First-principles data

Calculations on ZrGeSi4N8 (space group Pm, monoclinic) with DFT-PBE yield a D_calc of 3.828 g cm⁻³, an average nearest-neighbor distance of 1.772 Å, a length of lattice vector a of 7.924 Å, a cell parameter along the b axis of 3.031 Å, a cell parameter along the c axis of 7.958 Å and a lattice angle β of the conventional cell of 118.2 deg. In experiments on HgI2 (phase not stated), the electron mass is 0.39 m_e (along c, polaron mass, at 5 K or lower, cyclotron resonance). Calculations on alpha-HgI2 (space group P42/nmc) with rVV10 yield an electron effective mass m* of 0.15 m_e. With DFT-r2SCAN, we obtain for AlGaN2 (space group P3m1, trigonal) (remark: doubtful: it includes the strain energy of another functional's geometry) a total energy with respect to the Pm structure of 5.05 meV per atom. With SevenNet-0 (machine-learned potential), we obtain for HfSnGe2O8 (space group Cmmm) a shear modulus (VRH average) of 104.2 GPa, a modulus of elasticity (Hill average) of 266.3 GPa, a Hill-averaged Poisson ratio of 0.277, a polycrystalline longitudinal sound velocity of 6.919 km s⁻¹, an isotropic aggregate VS of 3.840 km s⁻¹ and a Debye temperature from elastic constants of 569.7 K. With PET-OMat-S (machine-learned potential), we obtain for W2VTiN2 (space group C2221, orthorhombic) a V/N of 11.9 Å³ per atom. With HSE06@PBE, we obtain for GeY2Sb2Te7 (space group P3m1, trigonal) ((0001) plane strained biaxially by +3%, remaining dimensions unchanged) a computed minimum direct band gap of 0.804 eV. Calculations on MoSTe (space group P-3m1) (+3% biaxial strain in the (0001) plane, other dimensions held) with DFT (LDA) yield a computed bandgap energy of 0.00 eV. Calculations on CeRhCd2In3 (space group P-4m2) with revTPSS yield a DOS within ~0.2 eV of EF of 0.911 states/eV per atom, a degree of spin polarisation around EF of 52.26 % and a largest atomic spin magnetic moment of 0.751 μ_B. With DFT-PBEsol, we obtain for rock-salt potassium hydride a low-frequency dielectric constant of 7.6. With DFT-r2SCAN, we obtain for kappa-aluminium oxide ((010) plane strained biaxially by -1.2%) an electron effective mass m* of 0.40 m_e. With DFT-PBEsol, we obtain for NbP (niobium phosphide) (space group P-6m2, hexagonal) an E_form of -1.10 eV/atom. Calculations on a two-dimensional (2D) nanosheet of GeBiSbTe4 (uniaxial strain εxx = +3%, x ∥ shortest lattice vector) with DFT-PBE yield a strain-induced change in total energy of 4.796 meV per atom and a σ2D (uniaxial, tensile positive) of 2.267 N/m.